Calculated properties

At the r²SCAN level, ordered MnSe0.5S0.5 [Pmma] shows a volume of 23.2 Å³/atom.
According to r²SCAN, ZnTi2GeS6 [I41/amd] has a volume of 19.9 Å³/atom.
At the r2SCAN+U level, Tc3MnCu3CaO12 [R-3] shows an E_f of -1.69 eV per atom.
According to r2SCAN+rVV10, Rb4Ge3SiTe6 [P21] has a total magnetic moment per atom of 0.00 μB/atom.